Simulation summary

According to transition-state theory on optB88-vdW//r2SCAN+rVV10, the reaction O-[C5H13O2Si]* + MoOCl4 → O-MoCl4(O[C5H13O2Si])* at a full inhibitor layer of trimethoxy(propyl)silane (bound by Si(nPr)(OMe)3 + H* → SiC5H13O2* + CH4O; 2.8 per nm²), less one molecule per cell, on a-SiO2 slab with 4.1 surface OH per nm² (surface cell area 1.45 nm², p = 10 Pa) (remark: not checked against measurements; an unconfirmed saddle; one patch of a glass that a learned potential made; the product can fall back, so it assumes a further step that takes 1 s; the slab has a lower form; with estimated vibrations) has a log10(r_net / s⁻¹) per site at 250 °C, competing reactions neglected of -13.9, a log10(r_net / s⁻¹) per site at 400 °C, competing reactions neglected of -12.4 and a log10(r_net / s⁻¹) per site at 550 °C, competing reactions neglected of -12.7.

According to transition-state theory on r2SCAN+rVV10, the reaction Hf(NMe2)4 → C8H23HfN4* + H* (by C-H scission; Hf(NMe2)4 = tetrakis(dimethylamido)hafnium) at a full inhibitor layer of acetic acid (bound by AcOH → C2H3O2* + ½ H2; 7.6 per nm²) on Ru (0001), bare (surface cell area 1.57 nm², p = 10 Pa) (remark: not checked against measurements; a higher saddle may lie on the way; a product has no bond to the surface, and might desorb; assumes that the H is carried off; the inhibitors move aside, over an unknown barrier; with estimated vibrations) has a log10(r_net / s⁻¹) per site at 150 °C, competing reactions neglected of -30.8, a log10(r_net / s⁻¹) per site at 250 °C, competing reactions neglected of -26.2 and a log10(r_net / s⁻¹) per site at 350 °C, competing reactions neglected of -23.0.

According to transition-state theory on optB88-vdW//r2SCAN+rVV10, the reaction Hf(NMe2)4 → Hf(NMe2)3* + NMe2* (Hf(NMe2)4 = tetrakis(dimethylamido)hafnium) at a full inhibitor layer of thiophene (bound by thiophene → C4H4S*; 2.7 per nm²) on W (110), bare (surface cell area 1.48 nm², p = 10 Pa) (remark: not checked against measurements; other bonds change too; the product can fall back, so it assumes a further step that takes 1 s; with estimated vibrations) has a log10(r_net / s⁻¹) per site at 150 °C, competing reactions neglected of -13.1, a log10(r_net / s⁻¹) per site at 250 °C, competing reactions neglected of -11.9 and a log10(r_net / s⁻¹) per site at 350 °C, competing reactions neglected of -11.5.

According to transition-state theory on optB88-vdW//r2SCAN+rVV10, the reaction RuO4 → RuO3* + O* at a full inhibitor layer of 3-hexyne (bound by hexyne → C6H9* + ½ H2; 2.7 per nm²), less one molecule per cell, on Cu (111), bare (surface cell area 1.48 nm², p = 10 Pa) (remark: not checked against measurements; the product can fall back, so it assumes a further step that takes 1 s; with estimated vibrations) has a log10(r_net / s⁻¹) per site at 150 °C, competing reactions neglected of 0.8, a log10(r_net / s⁻¹) per site at 250 °C, competing reactions neglected of 0.8 and a log10(r_net / s⁻¹) per site at 350 °C, competing reactions neglected of 0.8.

According to transition-state theory on HSE06-D3(BJ)//r2SCAN+rVV10, the reaction O-H* + WCl5 → O-WCl4* + HCl at a full inhibitor layer of (dimethylamino)trimethylsilane (bound by SiMe3(NMe2) + H* → SiC3H9* + C2H7N; 2.7 per nm²), less one molecule per cell, on a-Al2O3 slab with 7.2 surface OH per nm² (surface cell area 1.11 nm², p = 10 Pa) (remark: not checked against measurements; an unconfirmed saddle; one patch of a glass that a learned potential made; the slab has a lower form; with estimated vibrations) has a log10(r_net / s⁻¹) per site at 250 °C, competing reactions neglected of 4.1, a log10(r_net / s⁻¹) per site at 400 °C, competing reactions neglected of 4.0 and a log10(r_net / s⁻¹) per site at 550 °C, competing reactions neglected of 4.0.

At the transition-state theory on rev-vdW-DF2//r2SCAN+rVV10 level, the reaction MoCl5 → MoCl4* + Cl* on clean TiN (100) facet (surface cell area 1.16 nm², p = 10 Pa) (remark: this method missed its lab check on sticking probabilities; the product can fall back, so it assumes a further step that takes 1 s) shows a log10(r_net / s⁻¹) per site at 150 °C, competing reactions neglected of 2.5, a log10(r_net / s⁻¹) per site at 250 °C, competing reactions neglected of 2.8, a log10(r_net / s⁻¹) per site at 350 °C, competing reactions neglected of 2.4 and a log10(r_net / s⁻¹) per site at 450 °C, competing reactions neglected of 2.1.

At the transition-state theory on r2SCAN+rVV10 level, the reaction O-H* + Ru(EtCp)2 → O-Ru(EtCp)* + EtCpH (Ru(EtCp)2 = bis(ethylcyclopentadienyl)ruthenium) at a full inhibitor layer of ethanol (bound by EtOH + OH* → C2H5O* + H2O; 5.9 per nm²) on a-HfO2 slab with 6.7 surface OH per nm² (surface cell area 1.19 nm², p = 10 Pa) (remark: not checked against measurements; from a constrained structure, not a true saddle; one patch of a glass that a learned potential made; the final products' energy is unknown; with estimated vibrations) shows a log10(r_net / s⁻¹) per site at 150 °C, competing reactions neglected of -74.4, a log10(r_net / s⁻¹) per site at 250 °C, competing reactions neglected of -60.5 and a log10(r_net / s⁻¹) per site at 350 °C, competing reactions neglected of -51.1.

At the transition-state theory on HSE06-D3(BJ)//r2SCAN+rVV10 level, the reaction HfCpCl3 → Hf(C5H5)Cl2* + Cl* (HfCpCl3 = trichloro(cyclopentadienyl)hafnium) on a-Ta2O5 slab with 4.7 surface OH per nm² (surface cell area 1.27 nm², p = 10 Pa) (remark: r2SCAN+rVV10 missed its lab check on sticking probabilities; includes a surface proton's move; one patch of a glass that a learned potential made; the product can fall back, so it assumes a further step that takes 1 s; the saddle may be that of another motion; the slab has a lower form) shows a log10(r_net / s⁻¹) per site at 150 °C, competing reactions neglected of -1.9, a log10(r_net / s⁻¹) per site at 250 °C, competing reactions neglected of -1.4, a log10(r_net / s⁻¹) per site at 350 °C, competing reactions neglected of -1.0 and a log10(r_net / s⁻¹) per site at 450 °C, competing reactions neglected of -1.1.

According to transition-state theory on optB88-vdW//r2SCAN+rVV10, the reaction aniline → C6H6N* + H* (by C-H scission, on the surface's metal atoms) on Mo(110) with a (2×1) overlayer of 0.5 ML O in threefold hollow sites (surface cell area 1.12 nm², p = 10 Pa) (remark: r2SCAN+rVV10 missed its lab check on sticking probabilities; assumes that the H is carried off; with estimated vibrations) has a log10(r_net / s⁻¹) per site at 150 °C, competing reactions neglected of -1.1, a log10(r_net / s⁻¹) per site at 250 °C, competing reactions neglected of -0.1, a log10(r_net / s⁻¹) per site at 350 °C, competing reactions neglected of -0.3 and a log10(r_net / s⁻¹) per site at 450 °C, competing reactions neglected of -0.4.

At the transition-state theory on optB88-vdW//r2SCAN+rVV10 level, the reaction HfCp2Me2 → Hf(C5H5)2Me* + Me* (HfCp2Me2 = bis(cyclopentadienyl)dimethylhafnium) on bare Pt(111) (1.07 nm² cell, gas at 10 Pa) (remark: r2SCAN+rVV10 missed its lab check on sticking probabilities; a lower path may exist; a lower, reacted state exists; its electronic state is in doubt; with estimated vibrations) shows a log10(r_net / s⁻¹) per site at 150 °C, competing reactions neglected of 4.1, a log10(r_net / s⁻¹) per site at 250 °C, competing reactions neglected of 4.1, a log10(r_net / s⁻¹) per site at 350 °C, competing reactions neglected of 4.1 and a log10(r_net / s⁻¹) per site at 450 °C, competing reactions neglected of 3.7.

At the transition-state theory on rev-vdW-DF2//r2SCAN+rVV10 level, the reaction MoCl5 → MoCl4* + Cl* on clean TiC (100) facet (surface cell area 1.21 nm², p = 10 Pa) (remark: this method missed its lab check on sticking probabilities; the product can fall back, so it assumes a further step that takes 1 s) shows a log10(r_net / s⁻¹) per site at 150 °C, competing reactions neglected of 1.0, a log10(r_net / s⁻¹) per site at 250 °C, competing reactions neglected of 2.5, a log10(r_net / s⁻¹) per site at 350 °C, competing reactions neglected of 2.2 and a log10(r_net / s⁻¹) per site at 450 °C, competing reactions neglected of 1.9.

According to transition-state theory on r2SCAN+rVV10, the reaction Ru(tmm)(CO)3 → Ru(tmm)(CO)2* + CO (Ru(tmm)(CO)3 = tricarbonyl(trimethylenemethane)ruthenium) at a full inhibitor layer of acetylacetone (enol) (bound by Hacac + OH* → C5H7O2* + H2O; 2.8 per nm²) on Cu2O(100) surface bearing 5.6 bridging OH groups per nm², representing the native oxide of copper (surface cell area 1.43 nm², p = 10 Pa) (remark: not checked against measurements; a higher saddle may lie on the way; from a constrained structure, not a true saddle; the constraint may raise the top; with estimated vibrations) has a log10(r_net / s⁻¹) per site at 150 °C, competing reactions neglected of -31.7, a log10(r_net / s⁻¹) per site at 250 °C, competing reactions neglected of -25.9 and a log10(r_net / s⁻¹) per site at 350 °C, competing reactions neglected of -21.9.